DFT results

[rev-vdW-DF2] the reaction O2* → 2 O* on Ru(0001) precovered with 5.9 C2H5 per nm², 1.02 nm² cell (remark: this method missed its lab check on clean surfaces' barriers; an adsorbed state may be short-lived; no saddle was found on the path): maximum energy along the proposed reaction path, relative to the adsorbed reactant = 0.01 eV
[RPBE//rev-vdW-DF2] the reaction BHI2* → BHI* + I* on Mo(321) (remark: no saddle, as the path falls straight to the products; further bonds break past the saddle): maximum energy along the proposed reaction path, relative to the adsorbed reactant = 0.10 eV, peak energy of the proposed reaction pathway with respect to the gaseous reactant = -0.43 eV